Computed values

With GGA-PBEsol, we obtain for a free-standing [111] NW (diameter 1.26 nm) of CoAl (cobalt aluminide) (space group Pm-3m) (54 atoms/cell, cell formula Al27Co27) (remark: this method missed its lab check on elements' work functions) a work function of 4.75 eV.
Calculations on a Ga atom (bonded to 4 O; 3.74 Å from the defect) at an O vacancy (charge 0; the missing O was bonded to 1 In and 2 Ga; nearest metals Ga at 1.2 Å, In at 1.9 Å, Ga at 2.1 Å, Ga at 3.3 Å and Zn at 3.4 Å) in amorphous In-Ga-Zn-O (In:Ga:Zn = 2:1:2) with r²SCAN (remark: not checked against measurements; a learned potential made the glass; it may ionize in a larger cell; with the core hole its sign may differ) yield a ΔE_B(Ga 1s, initial state) with respect to the pristine-film Ga average of 0.03 eV and an initial-state Ga 1s core-level binding energy shift relative to the same atom in the defect-free structure of -0.04 eV.
Calculations on Zn_Zr in m-zirconium dioxide (defect charge of -2) with r²SCAN yield an on-site force constant of Zn along the softest direction of 4.6 eV/Å², an intermediate principal value of the onsite force-constant tensor Φ_ii of the zinc atom of 6.9 eV/Å² and a largest eigenvalue of the on-site force-constant matrix of Zn of 8.9 eV/Å².
With GGA-PBEsol, we obtain for HfGa (space group Pbcm) (r2SCAN-optimized geometry, lattice parameters a > b > c) an a-axis ρ₀λ figure of merit in the constant-mean-free-path approximation of 66.4 ×10⁻¹⁶ Ω m², a ρ₀λ product along b (constant mean free path approximation) of 32.9 ×10⁻¹⁶ Ω m², a product of bulk resistivity and electron mean free path for current along c, with constant mean free path of 17.0 ×10⁻¹⁶ Ω m² and a resistivity times electron mean free path (same λ for all states, from the directional mean of the conductivity) of 28.7 ×10⁻¹⁶ Ω m².
With r²SCAN, we obtain for an O atom (bonded to 1 In, 1 Ga and 1 Zn; 3.32 Å from the defect) at interstitial H (charge +1; as a hydroxyl; nearest metals Ga at 2.2 Å, Zn at 2.3 Å, Zn at 2.4 Å, In at 3.1 Å and Ga at 3.1 Å) in low-density non-crystalline InGaZnO4 (mass density 4.75 g/cm³) (remark: not checked against measurements; a learned potential made the glass; includes a lasting rearrangement of the glass; without the cell's charged background, about 0.2 eV higher per unit of positive charge; with the core hole its sign may differ) a ΔE_B(O 1s, initial state) with respect to the pristine-film O average of 0.36 eV and an initial-state O 1s core-level binding energy shift relative to the same atom in the defect-free structure of -0.06 eV.
With r2SCAN-D4//ωB97X-D3(BJ), we obtain for the gas-phase dissociation Ni(NMe2) → Ni + NMe2 (remark: not checked against measurements; the double hybrid and the other functionals disagree; an electronic state is unsure) a BDE at 0 K of 2.35 eV.
With HISS, we obtain for V_O defect in the interface region of a-SiO2 on a-InGaZnO4 (layer: amorphous InGaZnO4, distance from interface 2: 0.7 Å, bonded atoms: 1 In + 1 Si + 1 Zn) (remark: one site in one model; one charge is only metastable; the glass itself may hold the carrier; a lower structure may be missing; the same calculation in HSE06 missed its lab check) an E(+2/+1) − E_V, with E_V of amorphous InGaZnO4 of 4.19 eV and an E(+2/0) − E_V, with E_V of amorphous InGaZnO4 of 3.94 eV.
With HSE06 ΔSCF on r2SCAN+rVV10 geometries, we obtain for a C atom (in C2H5S; bonded to 3 H and C) of reacted EtSH (split into C2H5S (on Ga) and H (on O)) on bare β-Ga2O3(010) (coverage 0.73 per nm²) (remark: not checked against measurements; the surface is metastable, as it has a lower form; other products may be lower) a C 1s core-electron binding energy shift (ΔCEBE) from C bonded to 3 H and C in an isolated EtSH molecule of -0.22 eV.
With r²SCAN, we obtain for the fcc Cu(001) / 4 atomic planes of rock-salt TiN(001) / fcc Cu(001) junction (listed from the bottom up, matched at 13:10:13 surface cells, strained by up to 2.4%, each crystal's close-packed rows turned from the last one's by 15° then 15°) (remark: an idealized interface) a net Bader charge per unit area of the lower Cu of -0.7 e/nm², an electrons lost per unit area by the TiN (Bader analysis, negative if gained) of 1.4 e/nm² and a Bader charge per area on the upper Cu (positive = electron loss) of -0.7 e/nm².
Calculations on the gas-phase dissociative electron attachment e⁻ + TaCl5(NHMe2) → TaCl4(NHMe2)⁻ + Cl with B2GP-PLYP-D3(BJ)//ωB97X-D3(BJ) (remark: not checked against measurements) yield a thermochemical threshold at 0 K of 2.40 eV.
With PW6B95-D3(BJ)//ωB97X-D3(BJ), we obtain for the gas-phase reaction of PtCl2(CO) with HI giving the oxidative-addition product PtHCl2I(CO) (remark: the same calculation in ωB97M-V missed its lab check on transition metals' reaction enthalpies; a species has a lower, rearranged form) a Δ_rH(298 K) of -33.8 kJ mol⁻¹.
Calculations on a single gas-phase pair of neutral Te and La atoms (ΔE = E_pair − ΣE_atom, lowest electronic state identified) with scalar-relativistic Hartree-Fock (remark: not checked against measurements) yield an interatomic potential energy U(r) at r = 1.4 Å of 81.63 eV, an interatomic potential energy U(r) at r = 1.5 Å of 58.07 eV, an interatomic potential energy U(r) at r = 1.6 Å of 41.39 eV, an interatomic potential energy U(r) at r = 1.8 Å of 20.16 eV, an interatomic potential energy U(r) at r = 2 Å of 8.358 eV and an interatomic potential energy U(r) at r = 2.2 Å of 2.100 eV.
Calculations on the C interstitial near the SiO2/4H-SiC(11-20) interface (0.9 Å into the 4H-SiC from interface 1, bonded to 1 C + 2 Si at charge +2, bonded to 1 C + 3 Si at charge -2, Fermi level at the VBM of 4H-SiC, against graphite) with HISS (remark: one site in one model; the defect moves or rebonds away from this site; not checked against measurements) yield a defect formation energy in charge state +2 of 1.77 eV and a defect formation energy in charge state +1 of 1.81 eV.
With scalar-relativistic r2SCAN, we obtain for a single gas-phase pair of neutral K and Hf atoms (different orbitals for different spins, lowest state found) a ⟨S^2⟩ at 0.7 Å separation of 3.76, a ⟨S^2⟩ at 0.8 Å separation of 0.76, a ⟨S^2⟩ at 0.9 Å separation of 0.77, a ⟨S^2⟩ at 1 Å separation of 0.76, a ⟨S^2⟩ at 1.1 Å separation of 0.75 and a ⟨S^2⟩ at 1.2 Å separation of 3.76.
Calculations on an Al atom (in C2H8AlHfO3; bonded to 2 O and 2 C) of the adsorbed product of the step Hf-O-H* + AlMe3 → Hf-O-AlMe2* + CH4 (earlier: HfCl4 binds at O-H and loses Cl as HCl, then H2O replaces the grafted group's Cl with OH, releasing HCl (three times)) on α-cristobalite SiO2(101) with 4.9 single silanols per nm² (coverage 0.61 per nm²) with HSE06 ΔSCF on r2SCAN+rVV10 geometries (remark: not checked against measurements; the product may have lower forms) yield a core-level shift (CLS) of Al 2p3/2 relative to aluminum coordinated to 3 C in the free AlMe3 molecule of -0.53 eV.
With a collision-limit estimate on CCSD(T)//PBE0-D3(BJ), we obtain for the gas-phase reaction CF → C + F (remark: not checked against measurements) a log₁₀ of the upper-bound high-pressure-limit rate coefficient in s⁻¹ at 200 °C of -43.9, a log₁₀ of the upper-bound high-pressure-limit rate coefficient in s⁻¹ at 300 °C of -33.5 and a log₁₀ of the upper-bound high-pressure-limit rate coefficient in s⁻¹ at 400 °C of -26.2.
With rev-vdW-DF2, we obtain for Mg (space group P63/mmc) a cohesive energy (E_coh) of 1.37 eV/atom. Experiment gives Mg (hcp, P63/mmc) a cohesive energy of 35.6 kcal/mol (heat of sublimation).
Calculations on surface-bound Si2 on silicon-terminated Mo3Si(110) with rev-vdW-DF2 yield a shortest Si_ads–Si_surf distance of 2.46 Å, a shortest Si–Mo bond length between adsorbate and surface of 2.51 Å and a d_Si–Si of the adsorbed species of 2.52 Å.
Calculations on Ge on La's site in hexagonal La2O3 (space group P-3m1) (in its lowest form at each charge) with DD-r2SCAN (remark: not checked against measurements) yield a relaxation volume for q = -3, E_F at the VBM of 14.5 Å^3, a relaxation volume for q = -3, E_F at the CBM of 13.1 Å^3, a dΔE_f/dε for (001) in-plane biaxial strain (positive in tension), q = -3, ε_F = 0 at the VBM of -366 meV/%, a strain derivative of the defect formation energy for uniaxial stress along [100] (tensile strain positive), charge state -3, E_F at the VBM, minimum over defect orientations of -91 meV/% and a strain coefficient of the formation energy (tension positive) for uniaxial loading along [100] with free lateral relaxation, most positive over orientations, charge -3, Fermi level at E_V of -37 meV/%.
With HSE, we obtain for polar orthorhombic (Pca21) ZrO2 with Ti on 9.38% of the cation sites (stress-free, one quasi-random Zr29Ti3O64 cell, single domain, axis 1 the long one and 3 along the polarization as counted from fluorite) (remark: not checked against measurements) a d33 of -1.9 pm/V, a d31 of -10.3 pm/V, a d32 of -2.2 pm/V, a d15 of -9.9 pm/V, a d24 of 8.6 pm/V and an effective thin-film piezoelectric constant d33,f, clamped in plane, along c of -4.51 pm/V.
Calculations on interstitial C at the Σ5 (210)[001] symmetric tilt grain boundary in CsCl-type RuAl (one solute atom per 1.19 nm²) with RPBE (remark: not checked against measurements) yield a Rice-Wang embrittlement energy per solute atom, signed negative for embrittlers and positive for cohesion enhancers, solute not redistributed after cleavage of -0.63 eV.
With DD-r2SCAN, we obtain for Ru_Ga in hexagonal gallium nitride (spin state with total moment 1 μB for defect charge +2 and 0 μB for defect charge +1) (remark: such barriers missed their lab check, and real ones can be far lower) a classical h⁺ capture barrier (CCD curve crossing, q_initial = +1) of 0.03 eV and an activation barrier for capture of a hole at charge +1, Marcus model of 0.03 eV.
Calculations on gaseous Ru(acac)2 (name: bis(acetylacetonato)ruthenium) with ωB97M-V//ωB97X-D3(BJ) yield a contribution of ruthenium 4d atomic orbitals to the molecular orbital that loses an electron on vertical ionization of 80 %, a contribution of oxygen 2p atomic orbitals to the molecular orbital that loses an electron on vertical ionization of 12 % and a r.m.s. radius of the orbital that loses an electron on vertical ionisation of 1.3 Å.
Calculations on LiAg2Al (space group Fm-3m) with HSE (remark: not checked against measurements) yield a Sharvin conductance per unit area through the (001) plane of 0.859 ×10¹⁵ S/m², a Sharvin conductance per unit area through the (110) plane of 0.845 ×10¹⁵ S/m², a Sharvin conductance per unit area through the (111) plane of 0.875 ×10¹⁵ S/m² and a mean ballistic G/A, averaged over all planes of 0.859 ×10¹⁵ S/m².